Simulation summary

formula, space group, case, method, result
orthorhombic Ge₂SnSiO₈, "Immm, orthorhombic", -2.4% biaxial strain in the (010) plane, DFT-PBEsol, maximum distance from Sn to its first-shell neighbors 2.008 angstrom; strain component in the direction normal to (010) 0.971 %
η-AuSn4, Ccce, -, DFT-r2SCAN, maximum distance from Sn to its first-shell neighbors 3.069 angstrom
monoclinic SnSi₃O₈, "C2/m, monoclinic", -1% uniaxial strain along [010], DFT-PBE, maximum distance from Sn to its first-shell neighbors 2.070 angstrom; mean transverse strain ε_trans 0.347 %
monoclinic Ag₃Cu₉Sn₄, "Pm, monoclinic", +1.5% uniaxial strain along [001], DFT-PBE, maximum distance from Sn to its first-shell neighbors 3.113 angstrom; mean transverse strain ε_trans -0.495 %
monoclinic AgCu₄NiSn₂, "Pm, monoclinic", +0.8% biaxial strain in the (010) plane, DFT-r2SCAN, maximum distance from Sn to its first-shell neighbors 3.023 angstrom; strain component in the direction normal to (010) -0.812 %
orthorhombic SnSi₂O₆, "C222, orthorhombic", +0.8% biaxial strain in the (001) plane, DFT-PBEsol, maximum distance from Sn to its first-shell neighbors 1.929 angstrom; strain component in the direction normal to (001) -1.084 %
α-WSnO₄, -, -2.4% biaxial strain in the (010) plane, DFT-r2SCAN, maximum distance from Sn to its first-shell neighbors 2.353 angstrom; strain component in the direction normal to (010) 1.336 %
CuInSn2O6, Pmm2, -1.2% uniaxial strain along [001], DFT-PBEsol, maximum distance from Sn to its first-shell neighbors 2.103 angstrom; mean transverse strain ε_trans 0.182 %
orthorhombic SnGe, "Fmmm, orthorhombic", -, DFT-PBE, maximum distance from Sn to its first-shell neighbors 3.295 angstrom
monoclinic SnGeSi₄N₈, "Pm, monoclinic", +1.2% uniaxial strain along [100], DFT-PBE, maximum distance from Sn to its first-shell neighbors 2.038 angstrom; mean transverse strain ε_trans -0.297 %
TaSnPt2Te8, P2/m, -0.75% biaxial strain in the (001) plane, r²SCAN+D3(BJ), maximum distance from Sn to its first-shell neighbors 2.954 angstrom; strain component in the direction normal to (001) 0.626 %
monoclinic CdSnO₃, "C2/m, monoclinic", +1% biaxial strain in the (010) plane, DFT-PBEsol, maximum distance from Sn to its first-shell neighbors 2.216 angstrom; strain component in the direction normal to (010) -0.639 %
monoclinic SnGeTe₂, "C2/m, monoclinic", -1.5% biaxial strain in the (100) plane, DFT-r2SCAN, maximum distance from Sn to its first-shell neighbors 3.192 angstrom; strain component in the direction normal to (100) 1.270 %
Hf2SnGeO8, Immm, -0.8% biaxial strain in the (001) plane, DFT-PBE, maximum distance from Sn to its first-shell neighbors 2.113 angstrom; strain component in the direction normal to (001) 0.205 %
orthorhombic SnSi₃, "Fmm2, orthorhombic", +0.75% biaxial strain in the (010) plane, DFT-PBEsol, maximum distance from Sn to its first-shell neighbors 2.624 angstrom; strain component in the direction normal to (010) -0.691 %
monoclinic SnMoTe₄, "P2₁/m, monoclinic", at 2 GPa, PBE+D3(BJ), maximum distance from Sn to its first-shell neighbors 2.976 angstrom; volumetric strain -3.958 %